First-principles data

a-Al2O3 (7.2 OH/nm²), isopropoxodimethylaluminium adsorbed on a full inhibitor layer of (dimethylamino)trimethylsilane (bound by SiMe3(NMe2) + H* → SiC3H9* + C2H7N; 2.7 per nm²), less one molecule per cell,, 1.11 nm² periodic slab, gas held at 10 Pa
functional: transition-state theory on HSE06-D3(BJ)//r²SCAN+rVV10
remark: not checked against measurements; one patch of a glass that a learned potential made; the slab has a lower form; with estimated vibrations
log10 of the equilibrium fractional coverage by the intact molecule, ignoring reactions (250 °C): 0.0

a-HfO2 (6.7 OH/nm²), MoO2Cl2 adsorbed on a full inhibitor layer of butylphosphonic acid (bound by BuPO3H2 + OH* → PC4H10O3* + H2O; 3.3 per nm²), 1.19 nm² periodic slab, gas held at 10 Pa
functional: transition-state theory on HSE06-D3(BJ)//r²SCAN+rVV10
remark: not checked against measurements; one patch of a glass that a learned potential made; the reference layer relaxed to a lower form; with estimated vibrations
log10 of the equilibrium fractional coverage by the intact molecule, ignoring reactions (400 °C): -8.1

clean Mo(110), bis(tert-butylimido)bis(dimethylamido)molybdenum adsorbed on a full inhibitor layer of butylphosphonic acid (bound by BuPO3H2 → PC4H10O3* + ½ H2; 5.9 per nm²), 1.54 nm² periodic slab, gas held at 10 Pa
functional: transition-state theory on rev-vdW-DF2//r²SCAN+rVV10
remark: not checked against measurements; with estimated vibrations
log10 of the equilibrium fractional coverage by the intact molecule, ignoring reactions (250 °C): -11.7

a-SiO2 (4.1 OH/nm²), tetrakis(dimethylamido)zirconium adsorbed on a full inhibitor layer of (dimethylamino)trimethylsilane (bound by SiMe3(NMe2) + H* → SiC3H9* + C2H7N; 2.8 per nm²), 1.45 nm² periodic slab, gas held at 10 Pa
functional: transition-state theory on optB88-vdW//r²SCAN+rVV10
remark: not checked against measurements; one patch of a glass that a learned potential made; the slab has a lower form; with estimated vibrations
log10 of the equilibrium fractional coverage by the intact molecule, ignoring reactions (250 °C): -6.2

clean Ru(0001), bis(ethylcyclopentadienyl)ruthenium adsorbed on a full inhibitor layer of diethyl sulfide (bound by Et2S → C2H5S* + C2H5*; 2.5 per nm²), less one molecule per cell,, 1.57 nm² periodic slab, gas held at 10 Pa
functional: transition-state theory on r²SCAN+rVV10
remark: not checked against measurements; the inhibitors move aside, over an unknown barrier; with estimated vibrations
log10 of the equilibrium fractional coverage by the intact molecule, ignoring reactions (250 °C): -2.2

amorphous Si3N4 with 4.3 NH2 and 4.3 NH per nm², MoF6 adsorbed on a full inhibitor layer of acetic acid (bound by AcOH + NH2* → C2H3O2* + NH3; 4.3 per nm²), less one molecule per cell,, 1.16 nm² cell, gas at 10 Pa
functional: transition-state theory on HSE06-D3(BJ)//r²SCAN+rVV10
remark: not checked against measurements; one patch of a glass that a learned potential made; the slab has a lower form; with estimated vibrations
log10 of the equilibrium fractional coverage by the intact molecule, ignoring reactions (400 °C): -8.1

a-InGaZnO4 (6.9 OH/nm²), bis(ethylcyclopentadienyl)ruthenium adsorbed on a full inhibitor layer of butanethiol (bound by BuSH + OH* → C4H9S* + H2O; 5.2 per nm²), less one molecule per cell,, 1.16 nm² periodic slab, gas held at 10 Pa
functional: transition-state theory on rev-vdW-DF2//r²SCAN+rVV10
remark: not checked against measurements; one patch of a glass that a learned potential made; the slab has a lower form; with estimated vibrations
log10 of the equilibrium fractional coverage by the intact molecule, ignoring reactions (250 °C): -9.0

hydroxylated monoclinic ZrO2(-111) with 4.5 bridging OH nm⁻², tricarbonyl(trimethylenemethane)ruthenium adsorbed on a full inhibitor layer of trimethoxy(propyl)silane (bound by Si(nPr)(OMe)3 + H* → SiC5H13O2* + CH4O; 2.3 per nm²), 1.33 nm² periodic slab, gas held at 10 Pa
functional: transition-state theory on ωB97M-V//r²SCAN+rVV10
remark: not checked against measurements; with estimated vibrations
log10 of the equilibrium fractional coverage by the intact molecule, ignoring reactions (250 °C): -9.1

clean W(110), bis(cyclopentadienyl)dimethylhafnium adsorbed on a full inhibitor layer of trimethoxy(propyl)silane (bound by Si(nPr)(OMe)3 → SiC5H13O2* + CH2O* + ½ H2; 2.0 per nm²), less one molecule per cell,, 1.48 nm² periodic slab, gas held at 10 Pa
functional: transition-state theory on r²SCAN+rVV10
remark: not checked against measurements; the reference layer relaxed to a lower form; with estimated vibrations
log10 of the equilibrium fractional coverage by the intact molecule, ignoring reactions (250 °C): 0.0

bare TiN(100), (1-ethyl-1,4-cyclohexadiene)(ethylbenzene)ruthenium adsorbed on a full inhibitor layer of ethanol (bound by EtOH → C2H5O* + ½ H2; 6.7 per nm²), 1.78 nm² cell, gas at 10 Pa
functional: transition-state theory on r²SCAN+rVV10
remark: not checked against measurements; its electronic state is in doubt; with estimated vibrations
log10 of the equilibrium fractional coverage by the intact molecule, ignoring reactions (250 °C): -10.0

bare NiSi(010) slab cut from the Pnma cell with b as its shortest edge, MoCl5 adsorbed on a full inhibitor layer of aniline (bound by aniline → C6H6N* + H*; 2.7 per nm²), 1.13 nm² periodic slab, gas held at 10 Pa
functional: transition-state theory on r²SCAN+rVV10
remark: not checked against measurements; the slab has a lower form; with estimated vibrations
log10 of the equilibrium fractional coverage by the intact molecule, ignoring reactions (400 °C): 0.0

bare Cu(111), tricarbonyl(2,3-dimethylbutadiene)ruthenium adsorbed on a full inhibitor layer of acetic acid (bound by AcOH → C2H3O2* + ½ H2; 6.7 per nm²), 1.48 nm² cell, gas at 10 Pa
functional: transition-state theory on optB88-vdW//r²SCAN+rVV10
remark: not checked against measurements; with estimated vibrations
log10 of the equilibrium fractional coverage by the intact molecule, ignoring reactions (250 °C): -10.0

bare C54-TiSi2(001) slab, tetrakis(dimethylamido)hafnium adsorbed on a full inhibitor layer of butanethiol (bound by BuSH → C4H9S* + H*; 5.1 per nm²), less one molecule per cell,, 1.57 nm² periodic slab, gas held at 10 Pa
functional: transition-state theory on r²SCAN+rVV10
remark: not checked against measurements; the slab has a lower form; with estimated vibrations
log10 of the equilibrium fractional coverage by the intact molecule, ignoring reactions (250 °C): -8.4

Si(100)-(2×1):H with one H per dimer atom, butylphosphonic acid adsorbed, 1.18 nm² periodic slab, gas held at 10 Pa
functional: transition-state theory on rev-vdW-DF2//r²SCAN+rVV10
remark: not checked against measurements
log10 of the equilibrium fractional coverage by the intact molecule, ignoring reactions (250 °C): -9.0

amorphous MoO3 slab with a surface OH density of 4.1 per nm², modeling the native oxide on molybdenum, tricarbonyl(trimethylenemethane)ruthenium adsorbed on a full inhibitor layer of (dimethylamino)trimethylsilane (bound by SiMe3(NMe2) + H* → SiC3H9* + C2H7N; 2.7 per nm²), less one molecule per cell,, 1.46 nm² periodic slab, gas held at 10 Pa
functional: transition-state theory on optB88-vdW//r²SCAN+rVV10
remark: not checked against measurements; a structure isn't fully relaxed; one patch of a glass that a learned potential made; with estimated vibrations
log10 of the equilibrium fractional coverage by the intact molecule, ignoring reactions (250 °C): -3.5

clean Co(0001), bis(cyclopentadienyl)cobalt adsorbed on a full inhibitor layer of aniline (bound by aniline → C6H6N* + ½ H2; 2.0 per nm²), 1.47 nm² periodic slab, gas held at 10 Pa
functional: transition-state theory on rev-vdW-DF2//r²SCAN+rVV10
remark: not checked against measurements; its electronic state is in doubt; the inhibitors move aside, over an unknown barrier; with estimated vibrations
log10 of the equilibrium fractional coverage by the intact molecule, ignoring reactions (250 °C): -4.4

Cu2O(100) with 5.6 bridging OH/nm² (model of native copper oxide), H2 adsorbed on a full inhibitor layer of acetic acid (bound by AcOH + OH* → C2H3O2* + H2O; 5.6 per nm²), 1.43 nm² periodic slab, gas held at 10 Pa
functional: transition-state theory on HSE06-D3(BJ)//r²SCAN+rVV10
remark: r2SCAN+rVV10 missed its lab check on layers' densities and losses; the reference surface relaxed to a lower form
log10 of the equilibrium fractional coverage by the intact molecule, ignoring reactions (250 °C): -8.3

amorphous Si2N2O with 1.7 NH2, 3.4 OH and 3.4 NH per nm², bis(ethylcyclopentadienyl)ruthenium adsorbed, 1.18 nm² cell, gas at 10 Pa
functional: transition-state theory on rev-vdW-DF2//r²SCAN+rVV10
remark: not checked against measurements; one patch of a glass that a learned potential made; the slab has a lower form
log10 of the equilibrium fractional coverage by the intact molecule, ignoring reactions (250 °C): -6.4